Simulation summary

[PBEsol on HSE06 geometries] gallium nitride (GaN), substitutional Sr impurity at the Ga site (Sr_Ga), q = 0, S = 1/2, approximate Cs symmetry: total net spin on gallium atoms = 0.00 electrons, total net spin on nitrogen atoms = 0.95 electrons, total net spin on strontium atoms = 0.04 electrons